Cu5Ir in R32, No. 155, -2.25% (10-10) biaxial strain, out-of-plane dimension fixed by DFT (PBEsol) -> density of states within about 0.2 eV of the Fermi energy 0.463 states/eV per atom, energy relative to the unstrained structure 17.46 meV/atom, mean biaxial stress (tension positive) -11.08 GPa
AlGa6Mg in P4/mmm, No. 123 by OFR2 -> density of states within about 0.2 eV of the Fermi energy 0.372 states/eV per atom
C3HfSiTi3 in R3m, No. 160, under uniaxial strain of +0.5% in the [0001] direction by DFT-LDA -> density of states within about 0.2 eV of the Fermi energy 0.300 states/eV per atom
Au2Cd3Y3 in P-62m, No. 189 by r2SCAN meta-GGA (remark: doubtful) -> density of states within about 0.2 eV of the Fermi energy 0.799 states/eV per atom